Calculated properties

r2SCAN predicts that Ga2Al2PAs3 (Cm) (uniaxial strain ∥ [100]: +1%) has an effective mass of electrons of 0.11 mₑ.
r2SCAN gives HfTi2 (C2/m) (uniaxial strain ∥ [001]: -1.2%) a density of states N(E) averaged over approximately EF ± 0.2 eV of 0.940 states/eV per atom, a strain energy Es of 1.240 meV per atom and a uniaxial stress (+ tensile, − compressive) of -1.603 GPa.
PBE+U predicts that Cs3Mg2NiF9 (P63/mmc) has a net magnetic moment μ of 0.13 μ_B/atom.
PBE predicts that FeCo2NiB2 (Cm) has a heat of formation of -0.22 eV atom⁻¹.
Measurements on CoSi (P213) find a formation enthalpy of -95.9 kJ/mol (298 K). revPBE gives CsCl-type cobalt monosilicide (Pm-3m) a heat of formation of -0.35 eV atom⁻¹.
PBEsol gives Hf5TaC4 (P-3m1) (remark: doubtful: the k-mesh, or the interpolation on it, may be too coarse) a density of states N(E) averaged over approximately EF ± 0.2 eV of 0.362 states/eV per atom.
r2SCAN gives K2CdZnAs2 (P-6m2) a volume of 28.2 Å3/atom.
MACE-MPA-0 (machine-learned potential) predicts that Ge2Sc2O5 (P-3m1) (remark: doubtful: it includes the strain energy of another functional's geometry) has a heat of formation of -2.29 eV atom⁻¹.
vdW-DF-C09 predicts that TiTaCo8Cu2 (R3m) (uniaxial strain ∥ [0001]: -1%) has a density of states N(E) averaged over approximately EF ± 0.4 eV of 1.274 states/eV per atom, a near-EF spin polarization of -45.16 % and a maximum local spin moment of 0.914 μB.
PBE gives Ir2Al9 (P21/c) (uniaxial strain ∥ [001]: -2.4%) a maximum first-shell bond length around iridium of 2.602 Å and an average lateral strain of 0.473 %.
PBE predicts that W4MoN5 (Amm2) (uniaxial strain ∥ [010]: +2%) has a lattice constant a of 2.884 Å, a unit-cell parameter b of 2.929 Å, a unit cell dimension c of 24.76 Å, a density of 14.31 g/cc, an avg. NN distance rNN of 2.191 Å and a smallest first-neighbour distance of molybdenum of 2.214 Å.
PBEsol gives Fe5B2Ge (I4/mcm) a density of states N(E) averaged over approximately EF ± 0.4 eV of 0.886 states/eV per atom, a near-EF spin polarization of -41.59 % and a maximum local spin moment of 2.174 μB.